Computed values

compound & space group & functional & result \\
\hline
intermetallic Au$_2$CuAl & Fm-3m, No. 225 & r2SCAN & spin polarisation of the current, negative for the minority spin 0.0 %; lowest plasma frequency of any direction 9.00 eV; highest plasma frequency of any direction 9.00 eV; resistivity times mean free path 8.4 10⁻¹⁶ Ω m²; resistivity times mean free path, along the best axis 8.4 10⁻¹⁶ Ω m²; resistivity times mean free path, along the worst axis 8.4 10⁻¹⁶ Ω m² \\
mercury uranium oxide HgUO$_4$ & R-3m, No. 166 & HSE06 & calculated band gap 3.21 eV \\
sodium lithium lead oxide Na$_4$Li$_2$PbO$_5$ & I4mm, No. 107 & r²SCAN+rVV10 & largest Brillouin figure n⁷p²/ρv 41.3 10⁻⁹ m² s/kg; change of the mean refractive index with pressure -2.11 10⁻³ per GPa; largest stress-optic coefficient 9.3 per TPa; largest acousto-optic figure of merit for longitudinal sound 1.91 10⁻¹⁵ s³/kg \\
intermetallic Lu$_2$Y$_2$ThIn$_3$ & Cmcm, No. 63 & r2SCAN & formation energy -0.47 eV per atom \\